Calculated properties

[rev-vdW-DF2] Ti2SiGe [#47], (001) plane strained biaxially by +0.5%: V/N = 15.3 Å3/atom
[SevenNet-l3i5 (machine-learned potential)] Ti-Nb-Al compound TiNbAl2 [#47], at 3 GPa: V/N = 16.2 Å3/atom
[PBEsol] Sr2RuZrO6 [I4/m]: magnetic moment = 0.20 μ_B/atom
[HSE06+D3(BJ)] InGaSe2 (indium gallium selenide), freestanding sheet, biaxial strain ε_∥ = +1.5%: computed energy band gap = 2.27 eV